r2SCAN predicts that monoclinic BiO₂ (dibismuth tetroxide) (P2₁, No. 4) has a theoretical density of 9.04 g/cc, an energy above the lowest-energy combination of other phases of 58 meV/atom and an E_coh of 3.70 eV atom⁻¹.